## α-Al2O3 (space group R-3c), interstitial Ag, net spin 0 μB at charge +1 and 1 μB at charge 0
HSE06 + one-dimensional multiphonon theory results
remark: the same atoms are lower as another defect; one charge is never the lowest (negative U); from an extrapolated curve; near or past the s-wave limit, so it only shows fast capture; such values missed their lab check badly, and real capture can be far faster
σ_n(T = 300 K) for direct multiphonon capture of an electron at a defect of charge +1: 4.5e-13 cm²
σ_n(T = 150 K) for direct multiphonon capture of an electron at a defect of charge +1: 5.7e-13 cm²
σ_n(T = 450 K) for direct multiphonon capture of an electron at a defect of charge +1: 3.8e-13 cm²
electron capture coefficient C_n at room temperature by direct multiphonon capture, initial charge state +1: 8.6e-06 cm³/s
thermal activation energy of σ_n near 300 K, electron capture at q = +1: -0.01 eV

## rock-salt MgO, Ni replacing Mg, spin magnetic moments of 2 and 1 μB in charge states 0 and -1, respectively
r2SCAN + one-dimensional multiphonon theory with HSE06 coupling results
remark: the carrier changes its orbital on the way; from an extrapolated curve; such values missed their lab check badly, and real capture can be far faster
σ_n(T = 300 K) for direct multiphonon capture of an electron at a defect of charge 0: 9.9e-17 cm²

## zinc-blende GaSb (space group F-43m), vacancy on the Sb sublattice, spin magnetic moments of 1 and 0 μB in charge states 0 and -1, respectively
DD-r2SCAN + one-dimensional multiphonon theory with HSE06 coupling results
remark: one charge is never the lowest (negative U); the same atoms are lower as another defect; one vibration describes it poorly; from an extrapolated curve; near or past the s-wave limit, so it only shows fast capture; such values missed their lab check badly, and real capture can be far faster
direct multiphonon hole capture cross-section at room temperature, charge state -1: 1.6e-13 cm²

## tetragonal SrTiO3 (space group I4/mcm), Al replacing Ti, spin magnetic moments of 2 and 1 μB in charge states +1 and 0, respectively
DD-r2SCAN + one-dimensional multiphonon theory with HSE06 coupling results
remark: one charge is never the lowest (negative U); the carrier changes its orbital on the way; depends on the cell's size; may include a distortion of the host itself; from an extrapolated curve; other routes probably dominate; such values missed their lab check badly, and real capture can be far faster
σ_n(T = 300 K) for direct multiphonon capture of an electron at a defect of charge +1: 2.4e-23 cm²

## indium gallium zinc oxide (InGaZnO4) (space group P2/m), complex of F at an interstitial site and Al replacing Ga, ordered-cation model, N↑ − N↓ equivalent to 1 μB at q = 0 and 0 μB at q = -1
HSE06 + one-dimensional multiphonon theory results
remark: the carrier changes its orbital on the way; from an extrapolated curve; near or past the s-wave limit, so it only shows fast capture; such values missed their lab check badly, and real capture can be far faster
direct multiphonon hole capture cross-section at room temperature, charge state -1: 1.5e-12 cm²
direct multiphonon hole capture cross-section at 150 K, charge state -1: 3.6e-12 cm²
direct multiphonon hole capture cross-section at 450 K, charge state -1: 8.7e-13 cm²
hole capture coefficient C_p at room temperature by direct multiphonon capture, initial charge state -1: 1.2e-05 cm³/s
thermal activation energy of σ_p near 300 K, hole capture by the defect in charge state -1: -0.03 eV

## ordered Hf0.5Zr0.5O2 (space group Pc), complex of a vacancy on the O sublattice and Ga replacing Hf, O site, 2 Hf + 1 Zr neighbours at a mean 2.11 Å, net moment 0 μB at charge +1 and 1 μB at charge 0, metastable form at charge +1
r2SCAN + one-dimensional multiphonon theory with HSE06 coupling results
remark: one charge is never the lowest (negative U); from an extrapolated curve; near or past the s-wave limit, so it only shows fast capture; such values missed their lab check badly, and real capture can be far faster
σ_n(T = 300 K) for direct multiphonon capture of an electron at a defect of charge +1: 4e-14 cm²

## Si2N2O (space group Cmc21), Sb on Si's site, net spin 1 μB at charge 0 and 0 μB at charge -1
HSE06 + one-dimensional multiphonon theory results
remark: such values missed their lab check badly, and real capture can be far faster
σ_n(T = 300 K) for direct multiphonon capture of an electron at a defect of charge 0: 3.3e-22 cm²
σ_n(T = 150 K) for direct multiphonon capture of an electron at a defect of charge 0: 5.1e-23 cm²
σ_n(T = 450 K) for direct multiphonon capture of an electron at a defect of charge 0: 2.1e-21 cm²
electron capture coefficient C_n at room temperature by direct multiphonon capture, initial charge state 0: 5.6e-15 cm³/s
thermal activation energy of σ_n near 300 K, electron capture at q = 0: 0.10 eV

## rutile TiO2, Rh replacing Ti, spin magnetic moments of 1 and 0 μB in charge states 0 and -1, respectively
HISS + one-dimensional multiphonon theory with HSE06 coupling results
remark: depends on the cell's size; the host also self-traps holes; other routes probably dominate; such values missed their lab check badly, and real capture can be far faster
direct multiphonon hole capture cross-section at room temperature, charge state -1: 2e-16 cm²

## diamond cubic Si (space group Fd-3m), Au on Si's site next to interstitial Li, net spin 3 μB at charge +1 and 2 μB at charge 0
r2SCAN + one-dimensional multiphonon theory with HSE06 coupling results
remark: the spin is unsure; a lower electronic state was found; from an extrapolated curve; such values missed their lab check badly, and real capture can be far faster
direct multiphonon hole capture cross-section at room temperature, charge state 0: 1.8e-14 cm²

## zircon-type ZrSiO4, vacancy on the Zr sublattice, total magnetization (μB): 0 for q = 0, 1 for q = -1, metastable minimum for q = -1
r2SCAN + one-dimensional multiphonon theory with HSE06 coupling results
remark: the spin is unsure; a lower electronic state was found; one charge is never the lowest (negative U); the carrier changes its orbital on the way; near or past the s-wave limit, so it only shows fast capture; such values missed their lab check badly, and real capture can be far faster
direct multiphonon hole capture cross-section at room temperature, charge state -1: 2.5e-13 cm²

## HfSiO4 (space group I4_1/amd), Ge replacing Hf, spin magnetic moments of 1 and 0 μB in charge states -1 and -2, respectively
r2SCAN + one-dimensional multiphonon theory with HSE06 coupling results
remark: one charge is never the lowest (negative U); the repulsion is overstated; such values missed their lab check badly, and real capture can be far faster
σ_n(T = 300 K) for direct multiphonon capture of an electron at a defect of charge -1: 1.5e-23 cm²

## monoclinic Ga2O3, complex of H at an interstitial site and N replacing O, O site, CN = 3 (Ga), d_avg = 1.91 Å, M = 1 μB (q = +3), 0 μB (q = +2), metastable at q = +2
HSE06 + one-dimensional multiphonon theory results
remark: the pair isn't bound at some charges; other routes probably dominate; depends on where the coupling is taken; such values missed their lab check badly, and real capture can be far faster
σ_n(T = 300 K) for direct multiphonon capture of an electron at a defect of charge +3: 1.7e-16 cm²
σ_n(T = 150 K) for direct multiphonon capture of an electron at a defect of charge +3: 1.3e-16 cm²
σ_n(T = 450 K) for direct multiphonon capture of an electron at a defect of charge +3: 2.6e-16 cm²
electron capture coefficient C_n at room temperature by direct multiphonon capture, initial charge state +3: 3.9e-09 cm³/s
thermal activation energy of σ_n near 300 K, electron capture at q = +3: 0.02 eV

## α-quartz SiO2 (space group P3_221), complex of H at an interstitial site and P replacing Si, spin magnetic moments of 0 and 1 μB in charge states 0 and -1, respectively
r2SCAN + one-dimensional multiphonon theory with HSE06 coupling results
remark: one charge is never the lowest (negative U); one vibration describes it poorly; from an extrapolated curve; such values missed their lab check badly, and real capture can be far faster
σ_n(T = 300 K) for direct multiphonon capture of an electron at a defect of charge 0: 3e-24 cm²

## wurtzite AlN (space group P63mc), interstitial O, net spin 1 μB at charge -1 and 0 μB at charge -2, in a metastable form at charge -2
r2SCAN + one-dimensional multiphonon theory with HSE06 coupling results
remark: one charge is never the lowest (negative U); one vibration describes it poorly; other routes probably dominate; such values missed their lab check badly, and real capture can be far faster
direct multiphonon hole capture cross-section at room temperature, charge state -2: 2.4e-18 cm²

## cubic Y2O3, Zn replacing Y, at the Y site with 6 O neighbors (average distance 2.28 Å), spin moment 0 μB in the -1 charge state and 1 μB in the -2 charge state
HSE06 + one-dimensional multiphonon theory results
remark: it has rearranged away from the named sites; one charge is never the lowest (negative U); one vibration describes it poorly; from an extrapolated curve; such values missed their lab check badly, and real capture can be far faster
σ_n(T = 300 K) for direct multiphonon capture of an electron at a defect of charge -1: 1.5e-21 cm²
σ_n(T = 450 K) for direct multiphonon capture of an electron at a defect of charge -1: 1.6e-19 cm²
electron capture coefficient C_n at room temperature by direct multiphonon capture, initial charge state -1: 2.4e-14 cm³/s
thermal activation energy of σ_n near 300 K, electron capture at q = -1: 0.35 eV

## wurtzite GaN (space group P63mc), S on N's site next to interstitial H, net spin 1 μB at charge +1 and 0 μB at charge 0, in a metastable form at charge +1
HISS + one-dimensional multiphonon theory with HSE06 coupling results
remark: one charge is never the lowest (negative U); the pair isn't bound at some charges; other routes probably dominate; such values missed their lab check badly, and real capture can be far faster
σ_n(T = 300 K) for direct multiphonon capture of an electron at a defect of charge +1: 8.4e-16 cm²